{"formula": "Sn4PbSe5 (110)", "sg": "I4/mmm", "case": "9.0 Å thick film", "xc": "DFT-r2SCAN", "VBM depth below vacuum [eV]": 4.20}
{"formula": "TiSiC2 (11-20)", "sg": "P3m1", "case": "9.7 Å thick film", "xc": "HSEsol", "VBM depth below vacuum [eV]": 4.70}